[r2SCAN meta-GGA] Fe7Pt2Ga in Cmmm: maximum local magnetic moment = 3.13 μB, μ0M = 1.84 T, absolute DOS spin polarization at EF = 58 %, ferromagnetic stabilization energy relative to the lowest competing magnetic order = 65 meV per magnetic atom